DFT results

When Al(EtCp)(CH3) adsorbed on Al/Co-terminated CoAl(110) is calculated with rev-vdW-DF2, the shortest Al–Co bond length between adsorbate and surface is 2.44 Å, the minimum Al(ads)-Al(surf) bond distance is 2.54 Å, the shortest C–Co bond length between adsorbate and surface is 2.06 Å, the shortest C–Al bond length between adsorbate and surface is 2.23 Å, the longest intra-adsorbate Al-C bond length is 2.25 Å and the max. C-C bond length (adsorbate) is 1.52 Å.
We ran vdW-DF2 on AlEt3 adsorbed on bare Co(0001) (coverage 1.19 per nm², intact) (remark: partly dissociated, with a bond stretched by over 18%; at best metastable, as a reacted form is lower in r2SCAN+rVV10) and found that its shortest bond from adsorbate Al to surface Co is 2.60 Å.